Calculated properties

With r2SCAN meta-GGA, we obtain for orthorhombic ZnNi14Co (Amm2) a mean atomic volume of 10.7 A^3/atom.